When a Cr(Hf) center in monoclinic hafnium oxide (charge -2, spin 2, about C1 symmetry, nucleus: O with 3 Hf at 2.05 to 2.13 Å, 3.31 Å from the atom with the most spin) is calculated with DD-PBE0 on HSE06 geometries (remark: the sign means little, as η is near 1), the e²qQ/h for ¹⁷O is -0.72 MHz. When an O atom (bonded to 2 In and 1 Zn at 1.90 to 2.09 Å) in InGaZnO4 in a low-density amorphous state at 4.75 g/cm³ (undefected host, quenched structure no. 7) is calculated with r²SCAN with semicore states (remark: such values missed their lab check; a learned potential made the glass), the C_Q (e²qQ/h) of ¹⁷O is 4.84 MHz. When defect complex of an oxygen vacancy and an added fluorine atom near the a-Al2O3/a-InGaZn4O7 heterointerface (5.2 Å from interface 1 on the amorphous Al2O3 side) is calculated with hybrid DFT (HSE06) (remark: one site in one model; shallow levels aren't counted; includes a wider rearrangement of the stack), the equilibrium charge state over the entire bandgap of amorphous InGaZn4O7 is 1 e. We ran RPBE//rev-vdW-DF2 on the reaction Ti(N(CH3)2)2CpN* → Ti(N(CH3)2)2(Cp)* + N* on N/Ti-terminated TiN(100) (remark: this method puts whole depositions too far uphill) and found that its ΔE of reaction with adsorbates at infinite separation is 1.53 eV. When the conversion of aqueous [Cu(NH3)(H2O)4]²⁺ to [Cu(NH3)2(H2O)4]²⁺ by uptake of one NH3 is calculated with ωB97M-V/SMD//B3LYP-D4 with no outer waters (remark: this method missed its lab check; the method's mean absolute error on like measurements is 8.1 log units), the binding constant expressed as log10 K at 25 °C is 7.8 and the ΔrG° at 25 °C is -44.6 kJ/mol. We ran ωB97X-D3(BJ) on the reactant complex of the gas-phase reaction HfCpCl3 + Si(NH2)4 → Hf(NHSi(NH2)3)CpCl2 + HCl (singlet; second reactant: a molecular model of an amino group; surface modeled: silicon nitride) and found that its r_Hf–Cl (bond cleaved in the reaction) is 2.50 angstrom, its Mayer bond order of the reaction's scissile Hf–Cl bond is 0.88, its r_H–N (bond cleaved in the reaction) is 1.01 angstrom, its Mayer bond order of the reaction's scissile H–N bond is 0.91, its Hf-N internuclear distance for the bond formed in going from reactants to products is 2.37 angstrom and its Mayer bond order of the new Hf–N bond made by the reaction is 0.43. We ran HSE06//r²SCAN+rVV10 on the reaction HF(g) → HF(surface, split or whole) on (010)-oriented α-MoO3 with 1.5 HF/nm² adsorbed on a previously adsorbate-free surface (lateral cell area of 1.29 nm²) (remark: not checked against measurements; the slab may be too thin) and found that its mean energy of reaction for building up this coverage from zero is -0.18 eV and its average reaction energy from 0.8 per nm² to this coverage is -0.30 eV. We ran HSE06 (partly with r²SCAN force constants) + T-matrix and Boltzmann transport on Ga on Al's site in zinc-blende AlAs (F-43m) (neutral, 1e20 defects/cm³) (remark: the same calculation in r2SCAN missed its lab check) and found that its lattice thermal conductivity at 300 K with defect scattering from the mass difference only is 63.6 W m⁻¹ K⁻¹ and its κ_lat at 300 K with the defect modeled as a pure force-constant perturbation is 97.8 W m⁻¹ K⁻¹. We ran rev-vdW-DF2 on an adlayer of NO on the Si-terminated (110) surface of Mo3Si (simulation cell of 1.35 nm² in the surface plane) (remark: the surface itself rearranges) and found that its φ (coverage 11.8 nm⁻²) is 5.88 eV, its Bader net charge per adsorbed species (mean) at 11.8/nm² is -0.92 e, its φ (coverage 13.3 nm⁻²) is 6.09 eV, its Bader net charge per adsorbed species (mean) at 13.3/nm² is -0.93 e, its φ (coverage 14.0 nm⁻²) is 6.20 eV and its Bader net charge per adsorbed species (mean) at 14.0/nm² is -0.94 e. We ran PBEsol ΔSCF on r²SCAN+rVV10 geometries on a Si atom (in C4H12NSi; bonded to N and 2 C, and to O of the surface) of the adsorbed product of the step O-H* + SiMe2(NMe2)2 → O-SiMe2(NMe2)* + HNMe2 on amorphous SiO2 with 4.1 OH groups/nm² (adsorbed at an areal density of 0.69/nm²) (remark: not checked against measurements; one small patch, and a learned potential made the glass; the surface is metastable, as it has a lower form; the product may have lower forms) and found that its Si 2p3/2 XPS peak shift in binding energy, referenced to the Si site bonded to 2 N and 2 C in SiMe2(NMe2)2 gas is 1.15 eV. When an O vacancy (charge +2; 1.1 Å into the amorphous Al2O3 from the interface at the N face (000-1) of Al0.25Ga0.75N; nearest its centre are Al at 2.1 Å, Al at 2.5 Å and O at 2.5 Å) in a stack of Al0.25Ga0.75N(0001) with an overlayer of Al2O3 is calculated with PBEsol on HSE06 geometries (remark: atoms' shifts narrowly missed their lab check; one small model of the interface; the glass has partly ordered; includes a wider rearrangement of the stack), the defect-induced initial-state Al 2p CLS of a single atom at 2.1 Å from the centre of the defect is 0.96 eV, the initial-state Al 2p core-electron binding energy shift (ΔCEBE) induced by the defect on one atom lying 2.5 Å from its centre, the lower in value of 2 classes at that radius is 0.28 eV, the defect-induced ΔEB(Al 2p) (initial state, one atom 2.5 Å from the defect center, higher of 2 distinct values there) is 1.59 eV, the defect-induced initial-state O 1s CLS of a single atom at 2.5 Å from the centre of the defect is 1.02 eV, the defect-induced initial-state N 1s CLS of a single atom at 2.6 Å from the centre of the defect is 0.89 eV and the defect-induced initial-state O 1s CLS of a single atom at 2.6 Å from the centre of the defect is 0.05 eV. We ran B2GP-PLYP-D3(BJ)//ωB97X-D3(BJ) on the F⁻ + SOF3⁺ ion-pair channel of gas-phase SOF4 under electron impact (remark: not checked against measurements) and found that its 0 K thermochemical limit for the reaction is 8.90 eV. We ran PBEsol ΔSCF on HSE06 geometries on an O atom (bonded to 2 Si at 1.59 to 1.64 Å with an angle of 155°; 2.7 Å from the defect's centre; 0.3 Å into the amorphous SiO2 from the interface) at an O vacancy with added N (charge -1; 0.1 Å into the Si0.5Ge0.5 from the interface) in a stack of SiO2/strained-Si0.5Ge0.5(001) (in-plane lattice constant of Si) (remark: atoms' shifts narrowly missed their lab check; one small model of the interface; the alloy is an ordered stand-in; includes a wider rearrangement of the stack; atoms move off their sites) and found that its O 1s BE shift vs. the same atom without the defect is -0.68 eV, its initial-state contribution to the O 1s core-level shift relative to the same atom without the defect is -0.67 eV and its screening part of the defect-induced O 1s core-level shift (same atom, with vs. without the defect) is -0.01 eV. When the O-site F dopant in amorphous InGaZnO (In/Ga/Zn = 2/2/1) (Fermi level at Ec, μ referenced to ½E[F2] and ½E[O2]) is calculated with HISS (remark: a learned potential made the glass; not checked against measurements; some sites trap no further electrons), the standard deviation of the defect formation energy across sites (q = +1) is 0.28 eV. When an O atom (neighbours Ga at 1.91 Å (which has 5 O), Ga at 1.93 Å (5 O), In at 2.13 Å (5 O); 3.03 Å from the defect) at an O vacancy (charge 0; the missing O was bonded to 1 In and 2 Ga; nearest metals Ga at 2.0 Å, In at 2.0 Å, Ga at 2.7 Å, Ga at 3.2 Å and In at 3.5 Å) in indium gallium oxide (amorphous, 3 In per 1 Ga) is calculated with r²SCAN with a full core hole (remark: such values missed their lab check; a learned potential made the glass), the defect-induced shift of the same atom's O K-edge onset is 0.23 eV and the O K-edge XAS centroid shift vs. the same atom in the defect-free structure is 0.04 eV. We ran harmonic transition-state theory on optB88-vdW//rev-vdW-DF2 on the H-transfer step from adsorbed CHCC(C)CHCHC to the Ir(211) surface, CHCC(C)CHCHC* → CCHCHC(C)CC* + H* (remark: the same calculation in rev-vdW-DF2 missed its lab check on barriers) and found that its log10 of the rate constant of the forward reaction in s⁻¹ at 200 °C is 4.5, its log10 of the rate constant of the forward reaction in s⁻¹ at 300 °C is 6.1, its log10 of the rate constant of the forward reaction in s⁻¹ at 400 °C is 7.2 and its log10 of the reverse rate constant in s⁻¹ at 300 °C, per site at unit coverages is 5.7. We ran hybrid DFT (HSE06) on a C(Al) center in α-alumina (R-3c) (charge +3, spin 1, about C1 symmetry, nucleus: O with 4 Al at 1.87 to 2.06 Å, 2.44 Å from the atom with the most spin) (remark: the sign means little, as η is near 1) and found that its e²qQ/h for ¹⁷O is -1.11 MHz and its EFG asymmetry (Vxx − Vyy)/Vzz is 0.95. We ran DFT (PBEsol) on perovskite-structured SrTiO3 ((110) film clamped to the lattice of BaSnO3, space group Cc, pseudocubic axes a ≤ b, single domain at 0 K and fixed strain) (remark: the same calculation in r2SCAN+rVV10 missed its lab check; the cell is polar, so this may be a frozen ferroelectric's response; omits the quantum motion that keeps real SrTiO3 non-polar) and found that its out-of-plane εr between E = −1 and +1 MV/cm is 38.3, its out-of-plane polarization change ΔP⊥ under an applied field of 1 MV/cm is 3.30 μC cm⁻² and its dielectric energy storage density under a field of 1 MV/cm perpendicular to the film is 1.65 J/cm³. When a Zn atom (bonded to 4 O; 3.79 Å from the defect) at interstitial H (charge -1; as H on metal; nearest metals Zn at 1.7 Å, Zn at 1.7 Å, Zn at 1.8 Å, Zn at 2.8 Å and In at 3.2 Å) in indium zinc oxide (amorphous, 1 In per 2 Zn) is calculated with DFT (r2SCAN) (remark: not checked against measurements; a learned potential made the glass; it may ionize in a larger cell; usually not the lowest form at this charge; without the cell's charged background, about 0.2 eV higher per unit of positive charge; with the core hole its sign may differ), the Zn 1s binding energy shift in the initial-state approximation, relative to the Zn mean in the pristine film is -0.17 eV and the ΔEB(Zn 1s, initial state) with respect to the same site in the defect-free cell is -0.04 eV. When the reaction SnCl2(NH2)2(g) → SnCl(NH2)2(g) + Cl(g) is calculated with PBE0-D3(BJ)//ωB97X-D3(BJ) (remark: not checked against measurements), the dissociation energy at 0 K is 3.70 eV. We ran DD-RSH-CAM on a W(Zr) center in HZO (P-1) (atomically ordered alloy) (remark: the carriers may be the host's own; a charge may not be stable) and found that its lowest stable charge state is -2 e. When the reaction MoOCl4(g) + 4 Zn(C2H5)2(g) → Mo(s) + 4 Zn(C2H5)Cl(g) + 7/2 C2H4(g) + CO(g) + 3 H2(g) is calculated with rev-vdW-DF2 (remark: this method missed its lab check, putting depositions too far uphill), the ΔE_rxn (electronic) is 1.83 eV, the ΔrG at 200 °C, pi = 1 bar for every gas is -3.19 eV, the ΔrG at 300 °C, pi = 1 bar for every gas is -4.07 eV and the ΔrG at 400 °C, pi = 1 bar for every gas is -4.95 eV. We ran transition-state theory on PBEsol on a single Cu adatom on two layers of pseudomorphic Rh on Ru(0001) (remark: not checked against measurements; the added element's arrangement is assumed) and found that its k_hop per path along the easiest direction (T = 25 °C) is 2.2e+10 s⁻¹ and its k_hop per path along the easiest direction (T = 100 °C) is 5.5e+10 s⁻¹. When CH3CH2CH* → CH3CH2C* + H* on the Si-terminated NiSi2(111) surface is calculated with rev-vdW-DF2 (remark: this method missed its lab check), the forward activation barrier from the adsorbed reactant is 1.54 eV.